DFT results

r2SCAN+rVV10 gives tetragonal Al₆In₈ZnSiP₁₆ in P4̄, No. 81 a volume of 22.5 Å³/atom.